DFT results

compound; system; functional; remark; sublimation energy excluding zero-point and thermal contributions [kJ mol⁻¹]; solid-to-gas enthalpy change at 298 K [kJ mol⁻¹]
BeCl2 sublimation as Be2Cl4 vapor (2 formula units per gas molecule); chain structure, space group Ibam, 2 formula units per primitive cell; PBE0-D4//rev-vdW-DF2; the same calculation in rev-vdW-DF2 missed its lab check on differences between like compounds; 164.7; 160.8